Computed values

trigonal KLiSO (space group P3m1, No. 156) was studied in SevenNet-0 (machine-learned potential), where its V/N equals 21.7 Å³ per atom.
monoclinic NaLiTaNbO6 (space group C2, No. 5) (-2% biaxial strain parallel to (100)) was studied in SevenNet-l3i5 (machine-learned potential), where its V/N equals 13.1 Å³ per atom.
Within PBE+D4, Ga4SbAs3 (space group P3m1) is found to have a V/N of 24.4 Å³ per atom.
tetragonal MgNiH2 (space group P4/mmm, No. 123) (+2% biaxial strain parallel to (001)) was studied in PET-OMAD-S (machine-learned potential), where its V/N equals 8.4 Å³ per atom.